- LaRu2As2 in I4/mmm: r²SCAN net spin moment 0.00 μB per atom
- ZnB4Sb3 in P1, No. 1: r2SCAN+rVV10 calculated band gap 0.00 eV
- MnFe3 in Fm-3m, No. 225, (211)-oriented surface: r²SCAN electron work function 4.01 eV
- Ca4MgPdSi2 in I4/mcm, No. 140, temperature: 300: Boltzmann equation in PET-MAD, on a structure that the potential relaxed and DFT didn't (remark: without scattering by electrons; metallic, and in good metals electrons carry most of the heat; the lattice part leaves out scattering by electrons, so may be too high) MLIP-BTE κl ∥ b at 300 K 1.86 W m⁻¹ K⁻¹, κL along c at 300 K (MLIP-BTE) 4.22 W m⁻¹ K⁻¹